formula & symmetry & theory & result \\
\hline
monoclinic FeAsO4 & P21/c & r2SCAN+U & max. phonon frequency 975 1/cm; highest long-wavelength LO phonon frequency ωLO 974 1/cm; centroid of the phonon DOS 407 1/cm; Debye characteristic temperature from the first moment of the phonon spectrum 781 K; maximum phonon gap width Δω_max 139 1/cm; ZPVE 75.7 meV per atom \\
tetragonal CuCd2GaTe4 & I-42m & r2SCAN and r2SCAN+rVV10 & maximum polar LO phonon wavenumber 206 1/cm \\
tetragonal FeAuO4 & I4_1md & r2SCAN+U & mean phonon frequency ⟨ω⟩ for Fe atoms 248 1/cm; mean phonon frequency ⟨ω⟩ for Au atoms 197 1/cm; mean phonon frequency ⟨ω⟩ for O atoms 450 1/cm \\
trigonal BaFeTeO6 & P312 & r2SCAN+U & distance to the convex hull 13 meV per atom; ρ_calc 5.14 g/cm^3; SOC-corrected formation energy -1.817 eV/atom \\